| crystal | symmetry | method | remark | mixing energy relative to MnB and FeB in the I41/amd structure [meV atom⁻¹] |
|---|---|---|---|---|
| MnFeB2 | I41md | SCAN+rVV10 | doubtful: it includes the strain energy of another functional's geometry | -31.57 |